First-principles data

Within DFT-PBEsol, a neutral missing Ti atom (v_Ti) in Ti2TaMo6 (C2/m) (27-atom supercell, referenced to the pure elements) is found to have a formation energy E_f of 3.3 eV. Within DFT (LDA), the neutral O self-interstitial (O_i) in CdFe2O4 (I41/amd) (28-atom supercell, referenced to the pure elements) (remark: doubtful: it includes the strain energy of another functional's geometry) is found to have a formation energy E_f of 0.7 eV. Within DFT-r2SCAN, the neutral Li interstitial (Li_i) in tetragonal PdO (oxygen-rich, 32 atoms/cell) is found to have a formation energy E_f of -0.7 eV. A neutral La interstitial in La3Ag3In (P-1) (28-atom cell, from the pure elements) was studied in DFT-r2SCAN, where its formation energy E_f equals 0.6 eV. Within DFT-HSE06, the neutral Ga self-interstitial (Ga_i) in LaIr2GaGe (P4/nmm) (30-atom supercell, referenced to the pure elements) (remark: doubtful: it includes the strain energy of another functional's geometry) is found to have a formation energy E_f of 2.6 eV. Within DFT-r2SCAN, a neutral Al vacancy in AlNbO4 (F-43m) (24-atom cell, from the pure elements) is found to have a formation energy E_f of 15.7 eV. A neutral missing Ba atom (v_Ba) in BaCu2P2 (P4/nmm) (30-atom supercell, referenced to the pure elements) was studied in DFT-PBEsol, where its formation energy E_f equals 4.0 eV. A neutral Cu-on-In antisite defect (Cu_In) in ScCu9In2 (C2/m) (36-atom supercell, referenced to the pure elements) was studied in DFT-r2SCAN, where its formation energy E_f equals 0.6 eV. Within rVV10, a neutral missing Se atom (v_Se) in As3Se2 (R-3m) (arsenic-rich, 35 atoms/cell) is found to have a formation energy E_f of -0.1 eV. Within DFT-r2SCAN, a neutral missing Ag atom (v_Ag) (site 3 of 3) in Sr2Ag4ZnSn3 (P-4m2) (30-atom supercell, referenced to the pure elements) is found to have a formation energy E_f of 0.4 eV. Within DFT (LDA), a neutral missing Al atom (v_Al) (site 2 of 4) in ordered Ga0.5Al0.5Se0.875S0.125 (P3m1) (48-atom supercell, referenced to the pure elements) (remark: doubtful: it includes the strain energy of another functional's geometry) is found to have a formation energy E_f of 2.6 eV. A neutral Li-on-Mn antisite in LiMnSb (P4/nmm) (24-atom cell, from the pure elements) was studied in PET-OMat-S (machine-learned potential), where its formation energy E_f equals -1.5 eV. Within DFT-PBEsol, a neutral missing Ga atom (v_Ga) (site 2 of 3) in Ca5Ga3 (Fmmm) (gallium-rich, 32 atoms/cell) is found to have a formation energy E_f of 1.2 eV. Within DFT-PBEsol, a neutral In-on-Te antisite in AgIn3Sb2Te2 (P-4m2) (32-atom cell, from the pure elements) is found to have a formation energy E_f of 1.7 eV. Within DFT (LDA), a neutral Ge-on-Sn antisite defect (Ge_Sn) (site 2 of 2) in ordered Sn0.2Ge0.4Si0.4 (Imm2) (30-atom supercell, referenced to the pure elements) (remark: doubtful: it includes the strain energy of another functional's geometry) is found to have a formation energy E_f of -0.1 eV. Within PET-OMAD-S (machine-learned potential), a neutral missing Mg atom (v_Mg) (14-fold site) in Mg4Ag3Ge (R-3m) (32-atom supercell, referenced to the pure elements) is found to have a formation energy E_f of 1.1 eV. Within DFT-PBEsol, a neutral Ag vacancy in AgGeAsO5 (C2/c) (32-atom cell, from the pure elements) is found to have a formation energy E_f of 0.4 eV. A neutral Bi interstitial in InBiSe2 (R3m) (28-atom cell, from the pure elements) was studied in LAK (remark: doubtful: it includes the strain energy of another functional's geometry), where its formation energy E_f equals 2.2 eV. Within DFT-HSE06, a neutral Sr-on-La antisite defect (Sr_La) in SrLaGe4 (I-4m2) (30-atom supercell, referenced to the pure elements) (remark: doubtful: it includes the strain energy of another functional's geometry) is found to have a formation energy E_f of 0.8 eV. Within DFT-r2SCAN, a neutral missing S atom (v_S) in CsCu3S2 (P-3m1) (36-atom supercell, referenced to the pure elements) is found to have a formation energy E_f of 3.3 eV. A neutral Sc-on-Ga antisite defect (Sc_Ga) (site 2 of 3) in Sc4PdGa3 (Pmm2) (32-atom supercell, referenced to the pure elements) was studied in MACE-MPA-0 (machine-learned potential), where its formation energy E_f equals 1.5 eV. Within DFT-PBEsol, a neutral Cu-on-La antisite in LaCu2GeSi (I4mm) (25-atom cell, from the pure elements) is found to have a formation energy E_f of 4.9 eV. Within DFT-HSE06, a neutral Cu-on-Ir antisite defect (Cu_Ir) in IrCuO4 (I41md) (24-atom supercell, referenced to the pure elements) (remark: doubtful: it includes the strain energy of another functional's geometry) is found to have a formation energy E_f of 4.4 eV. A neutral missing Cr atom (v_Cr) in NaCaCrH6 (F-43m) (36-atom supercell, referenced to the pure elements) was studied in DFT-HSE06 (remark: doubtful: it includes the strain energy of another functional's geometry), where its formation energy E_f equals 3.5 eV. A neutral Y-on-Ba antisite defect (Y_Ba) in Ba2YHfO6 (Fm-3m) (40-atom supercell, referenced to the pure elements) was studied in r2SCAN+rVV10, where its formation energy E_f equals -1.1 eV. Within DFT-r2SCAN, a neutral missing Se atom (v_Se) (site 5 of 5) in Cd3Zn3Se5Te (Cm) (36-atom supercell, referenced to the pure elements) is found to have a formation energy E_f of 2.7 eV. A neutral missing Ga atom (v_Ga) (9-fold site) in Hf3Co2Ga4 (P3) (27-atom supercell, referenced to the pure elements) was studied in r2SCAN+SOC (remark: doubtful: it includes the strain energy of another functional's geometry), where its formation energy E_f equals 1.7 eV. Within MACE-MPA-0 (machine-learned potential), a neutral missing Cu atom (v_Cu) in BaMgCuAs2 (I-4m2) (25-atom supercell, referenced to the pure elements) is found to have a formation energy E_f of 1.0 eV. The neutral H self-interstitial (H_i) in Ca2NH (Fd-3m) (32-atom supercell, referenced to the pure elements) was studied in SevenNet-0+D3(BJ) (machine-learned potential), where its formation energy E_f equals -0.1 eV. Within SevenNet-0+D3(BJ) (machine-learned potential), a neutral Se vacancy in In2Ga2S3Se (R3m) (32-atom cell, from the pure elements) (remark: doubtful) is found to have a formation energy E_f of 2.3 eV. Within DFT-HSE06, a neutral missing As atom (v_As) (9-fold site) in Zr2TiPdNi3As4 (P1) (33-atom supercell, referenced to the pure elements) (remark: doubtful: it includes the strain energy of another functional's geometry) is found to have a formation energy E_f of 3.8 eV. Within DFT-HSE06, a neutral missing Al atom (v_Al) (next to 8 Al and 4 Ta) in Ta4Al5 (I4/mmm) (tantalum-rich, 27 atoms/cell) (remark: doubtful: it includes the strain energy of another functional's geometry) is found to have a formation energy E_f of 1.4 eV.